First-principles data

1. Ba7 Bi2 O25 V6 (P1), element: O, temperature: 1200, vacancies: 2: PET-MAD corrected by r2SCAN, by classical dynamics log10 of O's tracer diffusion coefficient (or its upper limit) at 1200 K with 2% of its sites empty, in dynamics under a potential corrected by DFT -6.42 cm²/s, log ionic conductivity of O (or its upper limit) at 1200 K with 2% of its sites empty -0.86 log₁₀ of S/cm, activation energy of O's diffusion with 2% of its sites empty, in dynamics under a potential corrected by DFT 0.56 eV
2. Bi5 La3 O12 (I$\bar{4}$3m), element: O, temperature: 1200, vacancies: 2: PET-MAD corrected by r2SCAN, by classical dynamics log10 of O's tracer diffusion coefficient (or its upper limit) at 1200 K with 2% of its sites empty, in dynamics under a potential corrected by DFT -6.74 cm²/s, log ionic conductivity of O (or its upper limit) at 1200 K with 2% of its sites empty -1.58 log₁₀ of S/cm
3. Bi3 O6 Y1 (R3c), element: O, temperature: 1200, vacancies: 2: PET-MAD corrected by r2SCAN, by classical dynamics log10 of O's tracer diffusion coefficient (or its upper limit) at 1200 K with 2% of its sites empty, in dynamics under a potential corrected by DFT -5.41 cm²/s, log ionic conductivity of O (or its upper limit) at 1200 K with 2% of its sites empty -0.03 log₁₀ of S/cm, activation energy of O's diffusion with 2% of its sites empty, in dynamics under a potential corrected by DFT 0.68 eV
4. bismuth oxide (Bi$_{2}$O$_{3}$) (P$\bar{4}$2$_{1}$c), element: O, temperature: 1200, vacancies: 2: PET-MAD corrected by r2SCAN, by classical dynamics (remark: from simulated cells that differ widely) log10 of O's tracer diffusion coefficient (or its upper limit) at 1200 K with 2% of its sites empty, in dynamics under a potential corrected by DFT -5.22 cm²/s, log ionic conductivity of O (or its upper limit) at 1200 K with 2% of its sites empty 0.24 log₁₀ of S/cm, activation energy of O's diffusion with 2% of its sites empty, in dynamics under a potential corrected by DFT 1.09 eV
5. Bi2 Mg8 O11 (P2$_{1}$), element: O, temperature: 1200, vacancies: 2: PET-MAD corrected by r2SCAN+U, by classical dynamics log10 of O's tracer diffusion coefficient (or its upper limit) at 1200 K with 2% of its sites empty, in dynamics under a potential corrected by DFT -5.82 cm²/s, log ionic conductivity of O (or its upper limit) at 1200 K with 2% of its sites empty -0.19 log₁₀ of S/cm, activation energy of O's diffusion with 2% of its sites empty, in dynamics under a potential corrected by DFT 0.53 eV
6. Ba2 Bi1 Nb1 O6 (R$\bar{3}$), element: O, temperature: 1200, vacancies: 2: PET-MAD corrected by r2SCAN, by classical dynamics log10 of O's tracer diffusion coefficient (or its upper limit) at 1200 K with 2% of its sites empty, in dynamics under a potential corrected by DFT -8.01 cm²/s, activation energy of O's diffusion with 2% of its sites empty, in dynamics under a potential corrected by DFT 1.09 eV